First-principles data

Task: estimate the r²SCAN result for Be₂Ir₄GaAl in R3̄m.
Answer: DOS within ~0.4 eV of E_F 0.270 states/eV per atom

Q: What does HSE06+D3(BJ) give for Cd₂ZnS₃ (112̄0) in P3m1 (6.1 Å slab)?
A: The EA is 3.66 eV.